Relaxed structures from a DFT study of Si on Ga's site at the P core of the 30° Shockley partial in GaP (F-43m)

They can include metastable forms and reference structures, such as a clean host or a free molecule. Learned potentials proposed many of the starting structures, and made any amorphous part.

The defect in the dipole's cell (Ga287P288Si, charge +1), relaxed in r2SCAN:
576
Lattice="20.6184 -18.908 0.9328 19.5518 18.908 -0.8187 0 0 15.4207" pbc="T T T"
P 12.016 9.044 -0.343
Ga 27.618 9.81 -0.281
P 16.534 5.897 -0.174
Ga 25.439 6.666 -0.199
P 18.742 9.035 -0.156
P 25.408 9.026 -0.204
Ga 14.262 9.824 -0.223
Ga 20.969 9.816 -0.152
P 14.288 12.19 -0.198
P 21.07 2.742 -0.067
Ga 16.602 3.543 -0.109
Ga 23.288 3.527 -0.093
P 23.222 5.887 -0.146
Ga 18.767 6.676 -0.144
P 20.974 12.178 -0.117
Ga 16.53 12.971 -0.126
Ga 23.192 12.96 -0.15
P 23.234 15.322 -0.064
Ga 21.183 0.384 0.044
P 16.596 15.332 -0.042
Ga 18.836 16.136 -0.017
P 12.476 -0.437 0.149
Ga 14.639 0.403 0.056
Ga 25.829 -2.747 0.229
Ga 12.503 -2.791 0.294
P 28.169 -6.671 0.388
P 30.428 -3.449 0.388
Ga 10.303 -6.083 0.466
Ga 30.41 -5.835 0.481
P 10.312 -3.739 0.503
P 8.064 -6.752 0.557
Ga 5.879 -2.773 0.664
Ga 32.696 -2.701 0.826
P 5.908 -0.404 0.835
Ga 3.752 0.432 0.935
P 39.644 -0.404 1.061
Ga 37.438 0.398 1.119
P 32.871 -0.355 1.228
P 4.058 2.776 1.157
Ga 6.326 3.544 1.219
P 6.384 5.904 1.321
Ga 33.164 3.603 1.44
P 33.199 5.954 1.476
Ga 8.638 6.664 1.501
P 10.97 2.677 1.63
P 30.953 2.886 1.607
Ga 28.758 6.721 1.608
P 28.743 9.071 1.628
Ga 10.895 9.861 1.559
P 9.216 -0.665 1.651
Ga 13.209 3.521 1.735
P 13.157 5.883 1.66
P 26.559 5.899 1.721
Ga 15.399 6.674 1.739
P 15.385 9.037 1.717
Ga 24.308 9.815 1.733
P 17.726 2.75 1.841
P 24.406 2.745 1.838
Ga 19.953 3.533 1.849
Ga 26.616 3.535 1.774
P 19.888 5.892 1.792
Ga 22.113 6.674 1.782
P 22.086 9.037 1.771
Ga 17.622 9.82 1.769
P 17.639 12.182 1.803
P 24.307 12.185 1.761
Ga 19.868 12.97 1.82
P 28.888 -0.392 1.881
Ga 24.537 0.386 1.936
P 19.924 15.332 1.901
Ga 22.145 16.137 1.882
P 15.656 -0.397 2.035
P 22.323 -0.404 1.972
Ga 11.324 0.363 2.015
Ga 17.87 0.396 1.991
P 18.01 -16.141 2.121
Ga 20.231 -15.341 2.089
P 20.232 -3.543 2.106
Ga 15.792 -2.754 2.129
Ga 22.459 -2.76 2.109
P 20.294 -12.981 2.164
Ga 15.862 -12.183 2.221
Ga 22.524 -12.194 2.175
P 15.867 -9.825 2.244
P 22.549 -9.833 2.202
Ga 24.785 -9.051 2.246
Ga 18.089 -9.044 2.202
P 18.067 -6.685 2.186
P 24.778 -6.689 2.219
Ga 20.292 -5.901 2.171
P 13.583 -3.566 2.217
P 26.974 -3.536 2.198
Ga 29.207 -2.71 2.238
Ga 30.942 0.626 2.24
Ga 13.624 -5.928 2.26
Ga 27.016 -5.897 2.289
Si 9.19 -2.895 2.283
P 29.28 -9.865 2.393
Ga 11.42 -9.093 2.369
P 11.414 -6.736 2.395
P 31.535 -6.668 2.443
Ga 6.98 -5.982 2.502
P 7.047 -3.59 2.541
Ga 33.788 -5.91 2.652
P 33.842 -3.548 2.735
Ga 7.186 0.386 2.663
Ga 36.106 -2.776 2.826
P 2.73 -0.404 2.865
Ga 0.529 0.408 2.92
P 36.34 -0.417 3.029
Ga 34.145 0.363 3.126
P 7.503 2.702 3.132
P 34.248 2.755 3.326
Ga 32.096 6.718 3.425
Ga 9.78 3.446 3.486
Ga 29.886 3.693 3.547
P 9.774 5.833 3.46
P 29.858 6.018 3.537
P 12.016 9.042 3.513
Ga 12.014 6.664 3.563
Ga 14.259 9.828 3.633
Ga 27.632 9.821 3.574
P 14.351 2.745 3.705
P 27.727 2.756 3.695
Ga 16.593 3.533 3.749
P 16.53 5.891 3.682
P 23.23 5.891 3.707
Ga 18.764 6.674 3.712
Ga 25.447 6.678 3.653
P 18.744 9.035 3.697
P 25.416 9.039 3.651
Ga 20.972 9.819 3.703
P 14.281 12.195 3.66
P 20.985 12.184 3.734
Ga 16.523 12.972 3.733
Ga 23.208 12.969 3.708
Ga 27.803 0.371 3.825
P 21.076 2.745 3.785
Ga 23.291 3.53 3.76
P 16.579 15.333 3.822
P 23.277 15.336 3.765
Ga 18.816 16.133 3.842
P 19.005 -0.4 3.911
P 25.606 -0.406 3.902
Ga 14.491 0.401 3.935
Ga 21.213 0.388 3.891
P 21.331 -16.134 4.012
Ga 23.566 -15.334 4.023
Ga 19.117 -2.757 4.025
Ga 16.902 -15.347 4.066
P 16.96 -12.982 4.133
P 23.639 -12.976 4.106
Ga 19.181 -12.193 4.1
P 19.198 -9.831 4.128
Ga 21.426 -9.047 4.126
P 21.41 -6.687 4.108
Ga 16.957 -5.906 4.115
Ga 23.643 -5.907 4.132
P 16.9 -3.547 4.056
P 23.587 -3.549 4.059
Ga 12.452 -2.755 4.111
Ga 25.818 -2.756 4.092
P 12.242 -0.409 4.054
Ga 25.881 -12.197 4.17
P 25.916 -9.831 4.187
Ga 14.76 -9.054 4.183
P 14.74 -6.696 4.175
P 28.173 -6.667 4.242
P 10.195 -3.483 4.248
P 30.443 -3.445 4.238
P 12.547 -9.844 4.267
Ga 28.16 -9.044 4.293
Ga 10.254 -5.925 4.289
Ga 30.415 -5.833 4.333
P 8.059 -6.724 4.427
Ga 5.948 -2.77 4.55
Ga 32.733 -2.733 4.669
P 6.174 -0.413 4.656
Ga 31.01 0.623 4.723
Ga 3.921 0.407 4.758
P 39.579 -0.406 4.934
Ga 37.377 0.401 5.003
P 4.087 2.765 5.002
P 33.062 -0.412 5.074
Ga 6.344 3.533 5.06
P 6.394 5.899 5.161
Ga 33.185 3.609 5.277
P 33.207 5.958 5.333
Ga 8.643 6.664 5.349
P 30.989 2.87 5.425
Ga 10.896 9.863 5.413
P 10.946 2.679 5.51
P 13.152 5.879 5.52
Ga 28.754 6.733 5.488
P 28.741 9.081 5.492
Ga 13.199 3.514 5.601
Ga 26.607 3.541 5.611
P 19.886 5.889 5.645
P 26.555 5.905 5.576
Ga 15.396 6.672 5.594
Ga 22.11 6.668 5.634
P 15.385 9.035 5.57
P 22.078 9.027 5.626
Ga 17.623 9.818 5.622
Ga 24.297 9.803 5.591
P 24.288 12.162 5.624
P 29.066 -0.342 5.727
P 17.729 2.748 5.692
P 24.399 2.746 5.694
Ga 19.954 3.531 5.702
P 17.643 12.18 5.653
Ga 19.873 12.97 5.67
P 19.935 15.333 5.742
Ga 22.161 16.14 5.719
P 15.673 -0.402 5.833
P 22.301 -0.406 5.843
Ga 17.881 0.394 5.813
Ga 24.505 0.386 5.816
Ga 20.22 -15.338 5.949
P 17.996 -16.139 5.981
P 20.29 -12.978 6.021
Ga 22.519 -12.186 6.032
P 18.064 -6.683 6.047
Ga 20.289 -5.902 6.03
P 13.554 -3.563 6.031
P 20.228 -3.544 5.968
Ga 15.77 -2.759 5.963
Ga 22.453 -2.762 5.968
Ga 15.868 -12.179 6.076
P 15.868 -9.822 6.105
P 22.549 -9.826 6.058
Ga 18.089 -9.042 6.061
Ga 24.787 -9.044 6.103
P 24.785 -6.681 6.075
Ga 13.617 -5.923 6.097
Ga 27.026 -5.885 6.143
P 26.996 -3.519 6.05
Ga 29.236 -2.678 6.087
Ga 11.178 0.379 6.055
P 29.282 -9.865 6.245
Ga 11.414 -9.074 6.186
P 11.401 -6.713 6.18
P 31.533 -6.666 6.3
Ga 6.946 -5.979 6.381
Ga 9.133 -2.86 6.366
Ga 33.784 -5.908 6.517
P 6.947 -3.629 6.456
P 33.83 -3.544 6.614
Ga 36.09 -2.764 6.694
P 2.762 -0.398 6.657
Ga 0.555 0.408 6.728
Ga 7.079 0.427 6.702
P 36.27 -0.4 6.927
Ga 34.058 0.422 7.049
P 7.461 2.749 7.015
P 9.154 -0.578 7.063
P 34.235 2.788 7.193
P 9.767 5.852 7.319
Ga 32.086 6.731 7.275
Ga 9.757 3.473 7.352
Ga 29.893 3.591 7.381
P 29.872 5.952 7.383
Ga 12.012 6.672 7.418
P 12.017 9.048 7.367
Ga 27.618 9.825 7.432
P 27.709 2.773 7.54
P 16.535 5.899 7.536
Ga 25.439 6.668 7.512
P 25.409 9.028 7.508
Ga 14.263 9.826 7.487
P 14.289 12.191 7.512
Ga 27.88 0.418 7.618
P 14.375 2.747 7.558
P 21.069 2.742 7.643
Ga 16.602 3.544 7.601
Ga 23.287 3.528 7.618
P 23.222 5.887 7.564
Ga 18.767 6.676 7.567
P 18.741 9.035 7.554
Ga 20.967 9.815 7.559
P 20.969 12.176 7.592
Ga 16.531 12.972 7.583
Ga 23.187 12.959 7.565
P 23.213 15.32 7.636
P 25.665 -0.394 7.729
P 16.598 15.333 7.666
Ga 18.839 16.136 7.69
P 18.964 -0.399 7.774
Ga 14.631 0.404 7.765
Ga 21.181 0.384 7.755
P 21.339 -16.136 7.857
Ga 16.901 -15.343 7.929
Ga 23.575 -15.337 7.868
P 16.872 -3.541 7.908
P 23.595 -3.543 7.912
Ga 19.096 -2.756 7.879
Ga 25.828 -2.747 7.94
P 12.474 -0.435 7.855
P 16.96 -12.978 7.992
P 23.642 -12.979 7.953
Ga 19.181 -12.191 7.959
Ga 25.887 -12.207 8.018
P 19.2 -9.829 7.984
P 25.917 -9.838 8.039
Ga 14.745 -9.046 8.038
Ga 21.428 -9.045 7.983
P 14.718 -6.685 8.03
P 21.414 -6.685 7.963
Ga 16.94 -5.9 7.971
Ga 23.648 -5.902 7.986
Ga 12.491 -2.799 7.984
P 12.522 -9.815 8.118
Ga 28.16 -9.048 8.147
P 28.17 -6.671 8.098
P 10.343 -3.737 8.139
P 30.429 -3.449 8.098
Ga 10.309 -6.054 8.156
Ga 30.41 -5.835 8.191
P 8.068 -6.739 8.279
Ga 5.857 -2.782 8.402
Ga 32.697 -2.701 8.537
P 5.905 -0.407 8.543
Ga 3.756 0.432 8.644
P 39.645 -0.405 8.774
Ga 37.439 0.398 8.83
P 32.871 -0.355 8.939
P 4.057 2.778 8.867
Ga 6.324 3.552 8.932
P 6.384 5.91 9.031
Ga 33.163 3.607 9.151
P 33.196 5.96 9.186
Ga 8.639 6.667 9.212
P 9.215 -0.597 9.326
P 10.987 2.702 9.339
P 30.953 2.887 9.317
Ga 28.757 6.726 9.318
P 28.741 9.075 9.338
Ga 10.896 9.862 9.27
Ga 13.216 3.537 9.445
P 13.163 5.896 9.37
P 26.558 5.9 9.431
Ga 15.403 6.681 9.449
P 15.387 9.041 9.428
Ga 24.298 9.808 9.444
P 24.405 2.745 9.548
Ga 26.615 3.536 9.485
P 19.884 5.889 9.502
Ga 22.109 6.669 9.492
P 22.079 9.029 9.482
Ga 17.623 9.822 9.479
P 17.639 12.184 9.514
P 24.293 12.167 9.473
Ga 19.867 12.97 9.53
P 28.889 -0.392 9.591
Ga 24.536 0.386 9.646
P 17.724 2.748 9.552
Ga 19.95 3.53 9.56
P 19.921 15.332 9.612
Ga 22.142 16.134 9.593
P 15.649 -0.397 9.744
P 22.322 -0.404 9.683
Ga 11.306 0.382 9.708
Ga 17.863 0.395 9.702
P 18.011 -16.141 9.832
Ga 20.231 -15.341 9.8
P 20.225 -3.542 9.816
Ga 15.775 -2.755 9.841
Ga 22.454 -2.761 9.819
P 20.295 -12.981 9.875
Ga 15.861 -12.179 9.932
Ga 22.525 -12.194 9.886
P 22.549 -9.832 9.913
Ga 18.085 -9.041 9.913
P 18.062 -6.682 9.896
P 24.779 -6.689 9.929
Ga 20.288 -5.901 9.881
P 13.566 -3.558 9.929
P 26.974 -3.536 9.908
Ga 29.207 -2.71 9.949
Ga 30.942 0.627 9.95
P 15.863 -9.821 9.954
Ga 24.785 -9.051 9.956
Ga 13.61 -5.919 9.971
Ga 27.016 -5.897 9.999
Ga 9.186 -2.885 10.006
P 29.281 -9.863 10.103
Ga 11.414 -9.072 10.078
P 11.4 -6.718 10.104
P 31.536 -6.666 10.154
Ga 6.951 -5.963 10.217
P 6.976 -3.609 10.267
Ga 7.216 0.399 10.347
Ga 33.789 -5.91 10.363
P 33.844 -3.548 10.445
Ga 36.11 -2.776 10.537
P 2.736 -0.405 10.577
Ga 0.535 0.407 10.632
P 36.34 -0.417 10.74
Ga 34.146 0.364 10.836
P 7.498 2.715 10.845
P 34.248 2.756 11.035
Ga 32.093 6.727 11.135
Ga 9.777 3.45 11.189
P 9.775 5.837 11.172
P 29.857 6.019 11.246
P 12.017 9.045 11.224
Ga 29.886 3.694 11.256
Ga 12.014 6.667 11.273
Ga 14.26 9.83 11.344
Ga 27.629 9.827 11.282
P 14.35 2.744 11.414
P 27.727 2.756 11.405
P 16.528 5.89 11.392
P 23.228 5.889 11.417
Ga 18.763 6.672 11.423
Ga 25.446 6.677 11.364
P 18.741 9.033 11.408
P 25.415 9.037 11.36
Ga 20.969 9.817 11.413
P 14.281 12.197 11.371
P 20.98 12.181 11.446
Ga 16.523 12.973 11.444
Ga 23.202 12.969 11.415
Ga 27.803 0.372 11.535
P 21.074 2.744 11.496
Ga 16.59 3.532 11.46
Ga 23.29 3.529 11.47
P 16.582 15.334 11.535
P 23.259 15.335 11.488
P 19.002 -0.401 11.621
P 25.606 -0.406 11.612
Ga 14.478 0.397 11.642
Ga 21.211 0.387 11.601
Ga 18.82 16.133 11.556
P 21.332 -16.135 11.722
Ga 23.567 -15.335 11.734
Ga 19.109 -2.758 11.737
Ga 16.902 -15.347 11.776
P 16.96 -12.981 11.842
P 23.639 -12.977 11.817
Ga 19.181 -12.193 11.81
P 19.197 -9.83 11.837
Ga 21.426 -9.047 11.836
P 21.409 -6.687 11.817
Ga 16.951 -5.904 11.826
Ga 23.643 -5.908 11.842
P 16.89 -3.546 11.768
P 23.586 -3.549 11.768
Ga 12.439 -2.767 11.845
Ga 25.818 -2.756 11.801
P 12.23 -0.416 11.752
Ga 25.881 -12.195 11.881
P 25.916 -9.83 11.898
Ga 14.756 -9.049 11.894
P 14.733 -6.692 11.884
P 30.444 -3.445 11.948
P 12.54 -9.833 11.979
Ga 28.161 -9.044 12.004
P 28.174 -6.667 11.953
Ga 10.255 -5.904 12.021
Ga 30.416 -5.832 12.044
P 10.221 -3.511 12.037
P 8.059 -6.723 12.129
Ga 5.931 -2.785 12.235
Ga 32.734 -2.733 12.379
P 6.196 -0.421 12.352
Ga 31.01 0.624 12.432
Ga 3.943 0.402 12.465
P 39.583 -0.406 12.646
Ga 37.38 0.4 12.714
P 4.089 2.763 12.712
P 33.061 -0.412 12.783
Ga 6.342 3.538 12.767
P 6.394 5.901 12.874
Ga 33.185 3.609 12.985
P 33.207 5.959 13.041
P 30.989 2.87 13.134
Ga 8.643 6.665 13.06
Ga 10.896 9.863 13.125
P 10.939 2.669 13.22
P 13.149 5.875 13.23
Ga 28.754 6.731 13.197
P 28.74 9.078 13.2
Ga 13.194 3.508 13.31
Ga 26.607 3.54 13.321
P 26.554 5.904 13.286
Ga 15.394 6.669 13.304
Ga 22.109 6.667 13.344
P 15.384 9.033 13.281
P 22.077 9.026 13.336
Ga 17.622 9.817 13.333
Ga 24.296 9.801 13.298
P 24.285 12.159 13.332
P 29.066 -0.342 13.437
P 17.728 2.747 13.403
P 24.399 2.746 13.404
Ga 19.953 3.53 13.413
P 19.885 5.888 13.356
P 17.643 12.179 13.366
Ga 19.872 12.97 13.382
Ga 22.163 16.139 13.438
P 15.67 -0.404 13.541
Ga 17.878 0.393 13.523
Ga 24.505 0.386 13.526
P 19.936 15.333 13.461
P 22.301 -0.406 13.553
P 17.997 -16.139 13.69
Ga 20.221 -15.339 13.659
P 20.29 -12.978 13.731
Ga 22.52 -12.187 13.742
Ga 20.289 -5.902 13.739
P 20.229 -3.544 13.676
Ga 15.772 -2.76 13.687
Ga 22.454 -2.762 13.677
Ga 15.868 -12.179 13.785
P 15.868 -9.822 13.813
P 22.549 -9.826 13.768
Ga 18.089 -9.042 13.77
Ga 24.787 -9.044 13.814
P 18.064 -6.683 13.755
P 24.785 -6.681 13.785
Ga 13.617 -5.925 13.815
P 13.556 -3.565 13.761
P 26.996 -3.519 13.76
Ga 29.236 -2.678 13.796
Ga 11.187 0.367 13.761
Ga 11.413 -9.072 13.908
P 11.4 -6.712 13.907
Ga 27.026 -5.885 13.853
P 29.282 -9.864 13.956
P 31.533 -6.665 14.011
Ga 6.943 -5.984 14.076
Ga 9.138 -2.887 14.079
Ga 33.784 -5.907 14.228
P 6.945 -3.633 14.152
P 33.83 -3.544 14.324
Ga 36.09 -2.764 14.404
P 2.77 -0.398 14.365
Ga 0.561 0.407 14.438
Ga 7.083 0.416 14.408
P 36.27 -0.401 14.636
P 7.459 2.741 14.72
P 9.155 -0.611 14.799
Ga 34.058 0.421 14.758
P 34.236 2.787 14.902
P 9.765 5.846 15.03
Ga 32.088 6.723 14.986
Ga 9.751 3.467 15.058
Ga 29.894 3.589 15.091
P 29.873 5.949 15.093
Ga 12.01 6.667 15.129
Ga 27.88 0.418 15.329
P 14.373 2.742 15.268
P 27.709 2.772 15.25
P 25.666 -0.394 15.439
P 18.966 -0.399 15.483
P 21.34 -16.136 15.568
Ga 16.902 -15.343 15.638
Ga 23.576 -15.338 15.576
P 16.885 -3.543 15.621
P 23.596 -3.543 15.622
Ga 19.105 -2.755 15.59
P 16.96 -12.979 15.701
P 23.643 -12.98 15.663
Ga 19.182 -12.192 15.668
Ga 25.887 -12.207 15.729
P 19.201 -9.83 15.693
Ga 14.75 -9.052 15.749
Ga 21.429 -9.045 15.693
P 14.726 -6.691 15.74
P 21.416 -6.685 15.672
Ga 16.947 -5.903 15.682
Ga 23.648 -5.902 15.696
P 12.527 -9.825 15.829
P 25.917 -9.839 15.751
Ga 28.159 -9.048 15.858
